Calculated properties

amorphous HfO2 film surface with an areal OH density of 6.7/nm², H2O adsorbed on a full inhibitor layer of hexamethyldisilazane (bound by SiMe3(NHSiMe3) + H* → SiC3H9* + SiC3H11N; 2.5 per nm²), 1.19 nm² cell
functional: r²SCAN+rVV10
remark: one patch of a glass that a learned potential made
minimum O(molecule)–Hf(surface) distance: 2.38 Å
minimum H(molecule)–O(surface) distance: 1.83 Å
net charge of the adsorbed molecule by Bader charge analysis: -0.01 e